Computed values

VTeOF7 (Cm, monoclinic) by r²SCAN+rVV10 → formation energy -2.58 eV per atom
CuBS2 (I-42d), (102) surface by r²SCAN → surface energy 0.46 J/m²